First-principles data

We ran r²SCAN on Y3Ir2PtZn3 [P-62m] and found that its states at the Fermi level is 0.56 per eV per atom. We ran r2SCAN+rVV10 on La2SbN [P4/nmm] and found that its states at the Fermi level is 0.049 per eV per atom. When Rh2AlSi [Cmcm] is calculated with r²SCAN, the states at the Fermi level is 0.31 per eV per atom. We ran r²SCAN on Mn2Pd4Cu3 [C2/m] and found that its states at the Fermi level is 0.27 per eV per atom. When BaPtIn [P213] is calculated with r²SCAN, the states at the Fermi level is 0.52 per eV per atom. When Sc4GaGeO [Cmcm] is calculated with r²SCAN, the states at the Fermi level is 0.61 per eV per atom. We ran r²SCAN on Y3Ni4Sn2 [C2/m] and found that its states at the Fermi level is 0.54 per eV per atom. When Y3Al2Sn2 [Immm] is calculated with r²SCAN, the states at the Fermi level is 0.59 per eV per atom.